Computed values

S4 Sn1 Sr3 in Pmm2 (at 6 GPa) was studied in PET-MAD-S 1.6 (machine-learned potential), where its volume equals 24.6 Å^3/atom.
Within r2SCAN+D4, strontium zinc oxide in P3$_1$21 is found to have a direction-averaged hole mass m$_h$ (harmonic mean) of 2.500 m_e.
Rh2 W1 in Immm (at the lattice parameters of WCo$_2$) was studied in WC, where its near-Fermi-level density of states (DOS, window half-width ≈ 0.2 eV) equals 0.785 states/eV per atom and its average Fermi velocity equals 4.902 10⁵ m/s.
Pt7 Te1 in Fm$\bar{3}$m was studied in vdW-DF3-opt1, where its volume equals 16.1 Å^3/atom.
Within DFT (PBEsol), Ca1 Cd1 Cl2 O2 Pb1 in Cm is found to have a volume of 20.3 Å^3/atom.
Au2 Br1 Na3 in P4/mmm was studied in DFT (r2SCAN), where its volume equals 22.4 Å^3/atom.
Within vdW-DF-cx, TaRuIrAl in Pmmm is found to have a minimum optical phonon frequency ω$_{min}$ at the Γ point (imaginary modes negative) of 83.66 1/cm.
Within DD-RSH-CAM, MnSiO3 in R-3 (on the lattice of MnGeO3) is found to have a calculated energy gap of 6.18 eV.